Calculated properties

## InVO4 [Cmcm]
SCAN results
theoretical smallest direct gap: 3.662 eV

## cubic Ba₂AlSbO₆ [No. 225]
LDA results
remark: doubtful: it includes the strain energy of another functional's geometry
energy of formation: -2.83 eV/atom